Calculated properties

Mg₂MnWO₆ in Pc / r²SCAN+U / net spin moment: 0.00 μB/atom